Calculated properties

NbTaNaKS6 (space group P1, #1) was studied in hybrid DFT (HSE06) (remark: doubtful: it includes the strain energy of another functional's geometry), where its energy relative to the composition-weighted average of KNaNb2S6 and KNaTa2S6 in their Cm forms equals -0.967 meV per atom.